| compound | symmetry | case | theory | heat of formation [eV/atom] |
|---|---|---|---|---|
| Zr5MnSb3 | P63/mcm | spins ferromagnetic | r2SCAN meta-GGA | -0.66 |
| cubic HfSb | Fm-3m, #225 | - | r2SCAN meta-GGA | -0.40 |